Computed values

## orthorhombic ordered Cs0.5Li0.5Br0.5Cl0.5 (Cmcm)
HSE06 results
calculated smallest valence-to-conduction band separation at the same k-point: 6.12 eV
calculated band gap including spin-orbit coupling: 6.00 eV

## HgZn2Te3 (Imm2), temperature: 300
Boltzmann equation in r2SCAN results
κl,avg (300 K, phonon BTE, r2SCAN): 2.23 W/(m·K)
lowest directional κL at 300 K (r2SCAN, phonon BTE): 2.01 W/(m·K)
ratio of largest to smallest principal lattice thermal conductivity at 300 K from the phonon Boltzmann equation at the r²SCAN level: 1.29
⟨Γ/ω⟩ (phonon BTE, r2SCAN, 300 K): 2.30 %
off-diagonal share of the lattice thermal conductivity at 300 K from r2SCAN Boltzmann transport: 3.24 %

## orthorhombic ScSbS3 (Pnma)
DD-RSH-CAM with spin-orbit coupling results
offset of the lowest direct gap above the band gap calculated with DD-RSH-CAM: 0.07 eV

## tetragonal Dy4SnTe3 (I4/mmm)
r2SCAN+rVV10 results
formation energy: -1.5 eV per atom